Simulation summary

formula & symmetry & case & functional & remark & result & experiment \\
\hline
rhombohedral MgB$_9$N & R$\bar{3}$m, no. 166 & Cu incorporated on the Mg sublattice & the study of a defect (r²SCAN, against HSE06's band edges, with one trapped carrier's self-interaction removed) & - & ΔE$_f$ of the defect at midgap under optimal growth conditions for its formation 0.63 eV; E$_{form}$ (lowest-energy defect site, midgap E$_F$, growth conditions favouring the defect) 0.63 eV & - \\
monoclinic CuMg$_2$InSe$_4$ & Cm, no. 8 & - & r²SCAN+rVV10 & - & magnetic moment 0.00 Bohr magnetons per atom & - \\
tetragonal Hg$_3$BeSe$_4$ & I$\bar{4}$2m, no. 121 & Fe at an interstitial site & r²SCAN+rVV10 & - & ΔV$_{rel}$(Fe_i) 22.0 Å^3; M$_{tot}$(host cell + one Fe atom) − M$_{tot}$(host cell) 3.13 μ_B & - \\
tetragonal Sr$_7$PbCu$_8$O$_{16}$ & I4/mmm, no. 139 & - & r²SCAN+U & - & density 6.19 g/cm^3 & - \\
KAg7Al8O16 & P-6m2 & - & HSE & - & formation energy per atom -2.04 eV/atom & - \\
Cu2InAlSe4 & I-4 & - & HSE & - & computed band gap E$_g$ 1.51 eV & - \\
tetragonal TaFe$_2$B$_2$ & I4/mmm, no. 139 & - & r²SCAN & - & bulk modulus K 242 GPa & - \\
fcc Fe & Fm-3m & - & r²SCAN & - & magnetic moment 2.82 Bohr magnetons per atom & Fe (fcc, Fm-3m): saturation moment per atom = 2.5 μB (film, metastable fcc, epitaxial, high-spin, lattice constant 3.65 A) \\
hexagonal TaRu$_7$ & P$\bar{6}$m2, no. 187 & - & BEEF-vdW & - & formation energy per atom -0.09 eV/atom & - \\
tetragonal SrLa$_2$Se$_4$ & I$\bar{4}$2d, no. 122 & - & r²SCAN+rVV10 & - & density 5.97 g/cm^3; formation energy with respect to competing phases -17 meV/atom; cohesive energy of the solid 5.41 eV/atom & - \\
Mn4Co5Ga & P4/mmm & elements: Co and Mn & r²SCAN & - & lowest Co–Mn antisite pair formation energy -0.54 eV & - \\
Mg4Te3Se & I-42m & - & r²SCAN+rVV10 & - & bulk modulus K 41 GPa & - \\
La12In20O47S & P1 & - & HSE & - & magnetic moment 0.00 Bohr magnetons per atom & - \\
double perovskite NaBa$_2$IO$_6$ & - & - & HSE & - & computed band gap E$_g$ 4.52 eV & - \\
monoclinic Sr$_7$Cu$_{16}$CrO$_{24}$ & Cm, no. 8 & - & r²SCAN & - & density 5.48 g/cm^3; formation energy with respect to competing phases 85 meV/atom; cohesive energy of the solid 4.51 eV/atom & - \\
(011)-oriented monoclinic Cu$_5$GeO$_4$ surface & P2$_1$/c, no. 14 & - & r²SCAN & perhaps lowered by a distortion & surface energy 0.61 J m-2 & - \\
(100)-oriented monoclinic InSeS surface & P2$_1$/c, no. 14 & - & band alignment in G0W0 (on r²SCAN's bands) & - & ionization energy (G0W0) 6.42 eV; one-shot GW electron affinity at the most stable facet 4.76 eV & - \\
(101)-oriented orthorhombic CaCu$_2$Si surface & Pnma, no. 62 & - & r²SCAN & on (101), O next to Ca, H to Ca and Si & r2SCAN H$_2$O* dissociation barrier 0.42 eV; H$_2$O dissociation TS energy (r2SCAN) -0.64 eV & - \\
hexagonal Fe$_2$BP$_3$O$_{12}$ & P6$_3$/m, no. 176 & - & r²SCAN+U & - & rigidity modulus 47 GPa; elastic modulus 117 GPa & - \\
tetragonal Tl$_2$CdSnS$_4$ & I$\bar{4}$2m, no. 121 & - & HSE & - & computed band gap E$_g$ 1.45 eV & - \\
triclinic La$_2$AgCuW$_4$O$_{16}$ & P1, no. 1 & - & HSE & - & formation energy per atom -2.30 eV/atom & - \\
(0001)-oriented rhombohedral Sb$_3$Se$_2$ surface & R$\bar{3}$m, no. 166 & - & r²SCAN+rVV10 & - & surface energy 0.28 J m-2 & - \\
tetragonal PbSnTe$_2$ & P4/mmm, no. 123 & H at an interstitial site & the study of a defect (r²SCAN+rVV10, against HSE06's band edges) & - & ΔE$_f$ of the defect at midgap under optimal growth conditions for its formation 1.34 eV & - \\
hexagonal ScZr & P$\bar{6}$m2, no. 187 & - & LDA & - & dimensionless spin-fluctuation-mediated repulsion μₛ 0.77 & - \\
B2 TiZn & Pm$\bar{3}$m, no. 221 & - & r²SCAN & - & density 6.18 g/cm^3; formation energy with respect to competing phases 33 meV/atom; cohesive energy of the solid 3.31 eV/atom; density of states at the Fermi energy 0.23 per eV per atom & - \\
orthorhombic Fe$_2$Pt$_3$Al & Cmmm, no. 65 & - & r²SCAN & - & formation energy per atom -0.57 eV/atom & - \\
(0001)-oriented trigonal NiCu$_2$ surface & P$\bar{3}$m1, no. 164 & - & r²SCAN & - & surface energy 1.65 J m-2 & - \\
monoclinic BeSn$_7$Nb$_8$O$_{28}$ & C2, no. 5 & no spin & r²SCANh & - & atomic volume 14.3 Å3/atom & - \\
tetragonal ZrBe$_{16}$Ge$_{15}$As$_{32}$ & P$\bar{4}$, no. 81 & - & r²SCAN & - & formation energy per atom -0.25 eV/atom & - \\
orthorhombic La$_3$Ni$_3$Sn & Cmcm, no. 63 & - & r²SCAN & - & atomic volume 22.5 Å3/atom & - \\
(112)-oriented tetragonal CaMgGa$_3$ surface & I$\bar{4}$m2, no. 119 & - & r²SCAN+rVV10 & - & surface energy 0.97 J m-2 & - \\
hexagonal Sr$_2$Mg$_{12}$Pd$_7$ & P$\bar{6}$, no. 174 & - & r²SCAN+rVV10 & - & computed band gap E$_g$ 0.00 eV & - \\